r2SCAN run on SrAgIn in #44 finished: average Bader volume per Sr atom = 21.0 Å^3, average Bader volume per Ag atom = 29.8 Å^3, average Bader volume per In atom = 31.9 Å^3
r2SCAN+rVV10 run on C10H12CuN8S2 in #14 finished: average Bader volume per Cu atom = 10.4 Å^3, average Bader volume per C atom = 8.8 Å^3, average Bader volume per N atom = 14.3 Å^3, average Bader volume per H atom = 6.1 Å^3, average Bader volume per S atom = 31.2 Å^3
r2SCAN run on Sc3Ag3Ge2Si in #189 finished: average Bader volume per Sc atom = 11.8 Å^3, average Bader volume per Ag atom = 20.0 Å^3, average Bader volume per Ge atom = 24.2 Å^3, average Bader volume per Si atom = 19.0 Å^3
r2SCAN+rVV10 run on LiMgBr3 in #12 finished: average Bader volume per Li atom = 3.9 Å^3, average Bader volume per Mg atom = 5.9 Å^3, average Bader volume per Br atom = 37.0 Å^3
r2SCAN run on La2AgZn4Si3 in #115 finished: average Bader volume per La atom = 22.1 Å^3, average Bader volume per Ag atom = 20.4 Å^3, average Bader volume per Zn atom = 15.3 Å^3, average Bader volume per Si atom = 21.2 Å^3
r2SCAN run on CeRuSi2 in #11 finished: average Bader volume per Ce atom = 20.3 Å^3, average Bader volume per Ru atom = 19.9 Å^3, average Bader volume per Si atom = 16.8 Å^3
r2SCAN+rVV10 run on CsLiPaTe4 in #11 finished: average Bader volume per Cs atom = 38.8 Å^3, average Bader volume per Li atom = 3.7 Å^3, average Bader volume per Pa atom = 22.2 Å^3, average Bader volume per Te atom = 43.1 Å^3
r2SCAN run on LaAgIn3 in #12 finished: average Bader volume per La atom = 24.8 Å^3, average Bader volume per Ag atom = 23.7 Å^3, average Bader volume per In atom = 26.6 Å^3
r2SCAN+rVV10 run on caesium bismuth bromide (Cs3Bi2Br9) in #164 finished: average Bader volume per Cs atom = 40.9 Å^3, average Bader volume per Bi atom = 21.5 Å^3, average Bader volume per Br atom = 40.3 Å^3
r2SCAN run on HfNiAs in #62 finished: average Bader volume per Hf atom = 13.8 Å^3, average Bader volume per Ni atom = 12.7 Å^3, average Bader volume per As atom = 18.4 Å^3
r2SCAN run on Y3Al in #59 finished: average Bader volume per Y atom = 23.6 Å^3, average Bader volume per Al atom = 39.4 Å^3
r2SCAN run on zinc fluorogermanate (ZnGeF6) in #163 finished: average Bader volume per Zn atom = 8.6 Å^3, average Bader volume per Ge atom = 5.4 Å^3, average Bader volume per F atom = 12.9 Å^3
r2SCAN run on NiPtZn2 in #139 finished: average Bader volume per Ni atom = 11.8 Å^3, average Bader volume per Pt atom = 18.9 Å^3, average Bader volume per Zn atom = 10.6 Å^3
r2SCAN run on Ru2FeGa in Fm-3m finished: average Bader volume per Ru atom = 15.9 Å^3, average Bader volume per Fe atom = 10.0 Å^3, average Bader volume per Ga atom = 10.9 Å^3
r2SCAN+U run on BaSrLaWO6 in P-1 finished: average Bader volume per Ba atom = 22.9 Å^3, average Bader volume per Sr atom = 17.7 Å^3, average Bader volume per La atom = 17.9 Å^3, average Bader volume per W atom = 9.7 Å^3, average Bader volume per O atom = 14.6 Å^3
r2SCAN+rVV10 run on CsRb2CaCl5 in #71 finished: average Bader volume per Cs atom = 40.9 Å^3, average Bader volume per Rb atom = 28.3 Å^3, average Bader volume per Ca atom = 12.5 Å^3, average Bader volume per Cl atom = 36.0 Å^3
r2SCAN run on BaZn2(PO4)2 in R-3 finished: average Bader volume per Ba atom = 24.2 Å^3, average Bader volume per Zn atom = 8.3 Å^3, average Bader volume per P atom = 2.8 Å^3, average Bader volume per O atom = 14.0 Å^3
r2SCAN run on CaZn3Si2 in #12 finished: average Bader volume per Ca atom = 14.0 Å^3, average Bader volume per Zn atom = 15.9 Å^3, average Bader volume per Si atom = 22.5 Å^3
r2SCAN run on Pr2Zn3Ge6 in #63 finished: average Bader volume per Pr atom = 20.8 Å^3, average Bader volume per Zn atom = 15.3 Å^3, average Bader volume per Ge atom = 22.0 Å^3
r2SCAN+rVV10 run on KTlSiTe2Se in #12 finished: average Bader volume per K atom = 23.5 Å^3, average Bader volume per Tl atom = 33.2 Å^3, average Bader volume per Si atom = 13.5 Å^3, average Bader volume per Te atom = 46.3 Å^3, average Bader volume per Se atom = 40.5 Å^3
r2SCAN run on La2Cu3Sn in #69 finished: average Bader volume per La atom = 23.6 Å^3, average Bader volume per Cu atom = 20.5 Å^3, average Bader volume per Sn atom = 31.0 Å^3
r2SCAN run on K4(O2)6Br in #204 finished: average Bader volume per K atom = 20.8 Å^3, average Bader volume per Br atom = 47.0 Å^3, average Bader volume per O atom = 13.8 Å^3
r2SCAN+U run on BaMn4O8 in #87 finished: average Bader volume per Ba atom = 21.1 Å^3, average Bader volume per Mn atom = 7.3 Å^3, average Bader volume per O atom = 11.7 Å^3
r2SCAN run on Gd3Co2Ge4 in #12 finished: average Bader volume per Gd atom = 17.9 Å^3, average Bader volume per Co atom = 14.8 Å^3, average Bader volume per Ge atom = 22.5 Å^3